First-principles data

a shorted capacitor of wurtzite ZnO (0001) between Hf-ended HfN(111) electrodes, 8 cation planes thick, rock-salt HfN strained to fit the film, single domain, at the interface that the polarization points toward by r2SCAN+rVV10 (remark: not checked against measurements; an interface reacted; the film reconstructed here) => density of atomic contacts across the interface between film-side O and electrode-side Hf 33.3 per nm², min. contact length (film O to electrode Hf) 2.17 angstrom, mean interfacial bond length between film O and electrode Hf 2.17 angstrom